Simulation summary

Cu4Ti7S16 (R3m, rhombohedral), (10-11) facet, terminated by 4 S, with Cu, 3 Ti and Cu beneath by r2SCAN -> work function φ 5.62 eV
AgAsSeO6 (P312, trigonal), (10-10) facet, AgO2-terminated, with As beneath by r2SCAN -> work function φ 7.54 eV
Cu2GaSe2S (Cc, monoclinic), (001) facet, Se2S-terminated, with CuGa beneath by r2SCAN -> work function φ 6.23 eV
Pd3As (I-4, tetragonal), (101) facet, As-terminated, with Pd and Pd beneath by r2SCAN -> work function φ 4.86 eV
Y2Co17 (R-3m, rhombohedral), (10-11) facet, terminated by a half layer of Co, with YCo2 beneath by r2SCAN -> work function φ 3.84 eV
Fe4Al3Ge (P4/mmm, tetragonal), (110) facet, Fe4Al3Ge-terminated, with Fe4Al3Ge beneath by r2SCAN -> work function φ 4.54 eV
Zr4NbC4 (I4/m, tetragonal), (110) facet, terminated by a half layer of Nb, with ZrC beneath by r2SCAN -> work function φ 2.85 eV
Ta5B2P (I4/mcm, tetragonal), (110) facet, Ta2P2-terminated, with 2 Ta beneath by r2SCAN -> work function φ 3.51 eV